Simulation summary

* HfN (#225), Be diffusion by exchange with a vacancy, on N's site, paired with a vacancy of N: DFT (r2SCAN) (remark: not checked against measurements; activation energies built on it missed their lab check) 3D migration barrier 4.05 eV, highest transition-state energy among the impurity hops, referenced to the ground-state impurity–vacancy complex 4.05 eV
* abstraction transition state of B(CH3)3(g) + Cl(g) → B(CH2)(CH3)2(g) + HCl(g), doublet path: ωB97X-D3(BJ) modulus of the imaginary frequency ω‡ 814 cm⁻¹, length of the additional C-Cl bond between the two reactants 2.84 Å, Mayer bond order (MBO) of the additional C–Cl bond linking the reactants 0.14, q_Hirshfeld (first reactant fragment) 0.17 e, summed atomic spin populations Σρ_spin of the reactant 1 fragment 0.56
* the reaction HI* → H* + I* on Ir(111) precovered with 2.5 Me-amd per nm², 1.61 nm² cell, Me-amd: N,N'-dimethylacetamidinate: r²SCAN+rVV10//rev-vdW-DF2 (remark: not checked against measurements) ΔE of reaction with adsorbates at infinite separation -2.02 eV
* P21/c monoclinic phase of ZrO2 with La dopants on 6.25% of cation sites and Ta co-dopants on 6.25%, clamped to the polar phase's (001) plane at -2% biaxial strain, in its own lowest orientation, one quasi-random Zr28La2Ta2O64 cell: r²SCAN+rVV10 average Bader charge of Zr 2.67 e
* aqueous [TaO(C3H2O4)(OH)3]²⁻, distorted octahedral, singlet, ligand bound by 2 carboxyl O; ligand, in any protonation state: malonate: B3LYP-D4/C-PCM with no outer waters harmonic frequency of the highest-energy normal mode 3822 cm⁻¹
* F/Pd(111) with 3.8 F atoms nm⁻² adsorbed on the originally clean surface, removal of one surface atom as PdF2(g), 0.79 nm² cell: r²SCAN+rVV10 (remark: not checked against measurements; an upper bound; its electronic state is in doubt; r2SCAN+rVV10's magnetism here may be an artefact) lowest removal energy found among the sites, with any ligands supplied by the surface 4.86 eV
* β-Si3N4(0001) with surface densities of 6.0 nm⁻² for NH2 and 6.0 nm⁻² for NH, band of the skeletal bend at Si bonded to C, N and two O (mixed with the skeletal bend at C bonded to two C and Si; skeletal bend at CH bonded to two C; the 2nd highest in wavenumber of 3 such; one mode per cell) at the reacting site after the step N-H* + SiPh(OMe)3 → N-SiPh(OMe)2* + MeOH, 1.5 nm² cell: r²SCAN+rVV10 (remark: the product may have lower forms; less sure, as it couples to atoms that were held) contribution of the assigned motion to the band 38 %
* beta-Ga2O3 (C2/m), Al on Ga's site next to Ge on Ga's site, charge +1, on the Ga site with 6 O at 1.94 to 2.07 Å and the Ga site with 4 O at 1.84 to 1.87 Å, atom: O with 1 Ge at 1.77 Å, 1 Al at 1.96 Å and 1 Ga at 2.03 Å, 1.8 Å from the defect: HSE06 ΔSCF on r²SCAN geometries (remark: such values missed their lab check) O 1s XPS chemical shift vs. the equivalent site in the defect-free crystal 1.10 eV, O 1s binding energy minus its site-averaged value in the defect-free lattice 0.87 eV
* InN (P63mc) with Te on 6.25% of the N sites (2.0×10²¹ cm⁻³), periodic array of neutral dopants, at the undoped r2SCAN lattice, no spin-orbit coupling: HSE06 on r²SCAN geometries (remark: not checked against measurements) band velocity at EF normalised to the undoped value after correction for band folding by the dopant array 1, Fermi-surface spectral weight of the unfolded band 78 %, Te band character at EF 1.4 %, site-projected band weight at the Fermi surface (replaced atom, before doping) 3.8 %
* ferroelectric orthorhombic HfO2, N–C defect pair (N(O)–C(O)), charge 0, spin 1/2, on the O site with 4 Hf at a mean 2.18 Å and the O site with 4 Hf at a mean 2.18 Å, about C1 symmetry, nucleus: N with 1 C at 1.45 Å and 4 Hf at 2.13 to 2.53 Å, part of the defect, 1.45 Å from the atom with the most spin: hybrid DFT (HSE06) (remark: the electron may be partly the host's own) isotropic part of the nitrogen-14 hyperfine tensor 2.90 MHz, dipolar hyperfine coupling T of ¹⁴N (A∥ = A_iso + 2T) 7.66 MHz, local spin population from Voronoi analysis 0.156 electrons, l = 0 projected spin population in the atom's PAW sphere 0.003 electrons, PAW-sphere p spin population of the atom 0.087 electrons
* otherwise clean Si0.5Ge0.5(001)-(2×1) coherently strained to Si (−2.0% strain), reaction Al(CH3)2* → AlCH3* + CH3* (decomposition of an adsorbed fragment; the group's CH3 moves to a surface Si atom that is three or more bonds from its site, and its Al atom bonds to a surface Si atom that is two bonds from its site) at the two atoms of one dimer (Si-Al(CH3)2 and Si-CH3), 2.36 nm² cell: HSE06-D3(BJ)//r²SCAN+rVV10 (remark: not checked against measurements; a state with two lone dangling bonds may have a lower, spin-polarized form; one random arrangement of the alloy; the initial surface has a lower form; the surface rearranged as it relaxed) reaction energy ΔE -0.99 eV
* a single Mn adatom at a B step (with a triangular microfacet) of Mg(0001): transition-state theory on r²SCAN+rVV10 (remark: this method missed its lab check on barriers) k_edge per path for hopping along the step foot (T = 25 °C) 2.5e+09 s⁻¹, k_edge per path for hopping along the step foot (T = 100 °C) 9.4e+09 s⁻¹, k_edge per path for hopping along the step foot (T = 250 °C) 4.3e+10 s⁻¹